Simulation summary

RbPbMn2Br8 [P-3] by r2SCAN+U+rVV10 → Pb magnetic moment -0.09 μ_B, Mn magnetic moment 4.31 μ_B
TiNbF6 [I4/mmm, #139] by r2SCAN+U → Ti magnetic moment 0.81 μ_B, Nb magnetic moment 0.94 μ_B
K3Li2NbF9 [P-3m1, #164] by r2SCAN meta-GGA → Nb magnetic moment 0.48 μ_B
GdRu3B2 [P6/mmm, #191] by r2SCAN meta-GGA → Gd magnetic moment 7.12 μ_B, Ru magnetic moment -0.24 μ_B
LaYCo8B2 [P6/mmm, #191] by r2SCAN meta-GGA → La magnetic moment -0.20 μ_B, Y magnetic moment -0.23 μ_B, B magnetic moment -0.08 μ_B
MgRh3In3 [R-3m, #166] by r2SCAN meta-GGA → Rh magnetic moment 0.16 μ_B
La6MnSb15 [Imm2] by r2SCAN+rVV10 → Mn magnetic moment 3.81 μ_B
CoIr2Al4 [R-3m] by r2SCAN meta-GGA → Co magnetic moment 1.11 μ_B
CsK2NpO4 [C2/m, #12] by r2SCAN+U → Np magnetic moment 1.74 μ_B
NbCoIrAl [F-43m] by r2SCAN meta-GGA → Nb magnetic moment 0.13 μ_B, Co magnetic moment 1.73 μ_B, Ir magnetic moment 0.20 μ_B
Yb6IrO12 [R-3, #148] by r2SCAN meta-GGA → Yb magnetic moment 0.93 μ_B, Ir magnetic moment 1.17 μ_B
Mn2Co5GeB2 [P4/mbm, #127] by r2SCAN meta-GGA → Mn magnetic moment 3.47 μ_B, Ge magnetic moment -0.05 μ_B, B magnetic moment -0.12 μ_B
Co3Rh [Pmmn] by r2SCAN meta-GGA → Rh magnetic moment 0.84 μ_B
Pd14CuAu [Amm2] by r2SCAN meta-GGA → Au magnetic moment 0.05 μ_B
Co2FeO4 [Imma] by r2SCAN+U → Fe magnetic moment 3.98 μ_B
TiTa2Nb [Fm-3m] by r2SCAN meta-GGA → Ti magnetic moment 0.74 μ_B, Ta magnetic moment 0.18 μ_B, Nb magnetic moment -0.20 μ_B
Li7PuO6 [R3, #146] by r2SCAN+U → Pu magnetic moment 2.76 μ_B
Ce3PuO7 [Cmcm] by r2SCAN+U → Pu magnetic moment 3.56 μ_B
V6CrSi [Pm-3, #200] by r2SCAN meta-GGA → V magnetic moment -0.21 μ_B, Cr magnetic moment 1.74 μ_B
Ca2YIn [P4mm, #99] by r2SCAN meta-GGA → Y magnetic moment 0.09 μ_B
CrTaSe5 [P21/m, #11] by r2SCAN+rVV10 → Cr magnetic moment 2.82 μ_B, Ta magnetic moment 0.04 μ_B
Cs3RbCd2F9 [P-3m1, #164] by r2SCAN meta-GGA → Cd magnetic moment 0.11 μ_B
SrPb2PuO6 [C2/m, #12] by r2SCAN meta-GGA → Pu magnetic moment 1.84 μ_B
YV2Fe10 [Immm, #71] by r2SCAN meta-GGA → Y magnetic moment -0.33 μ_B, V magnetic moment -1.93 μ_B
CsRbOs2O8 [C2/m] by r2SCAN+rVV10 → Os magnetic moment 0.31 μ_B
ordered Hf0.5Zr0.5Au2 [P4/mmm, #123] by r2SCAN meta-GGA → Hf magnetic moment -0.09 μ_B, Zr magnetic moment 0.22 μ_B
K2AgPdF6 [Fm-3m, #225] by r2SCAN meta-GGA → Ag magnetic moment -0.14 μ_B, Pd magnetic moment 0.85 μ_B
GdPd2Ga [Pnma] by r2SCAN meta-GGA → Gd magnetic moment 7.10 μ_B
Am2O2(SO4) [C2/c] by r2SCAN meta-GGA → Am magnetic moment 5.44 μ_B
Cr3S4-type FeTi2S4 [C2/m] by r2SCAN meta-GGA → Fe magnetic moment 3.05 μ_B, Ti magnetic moment -0.45 μ_B
Cs3Ca4F12 [Im-3m, #229] by r2SCAN meta-GGA → F magnetic moment 0.08 μ_B
Na3Cr3TiSe8 [R-3m, #166] by r2SCAN meta-GGA → Cr magnetic moment 2.92 μ_B, Ti magnetic moment 0.08 μ_B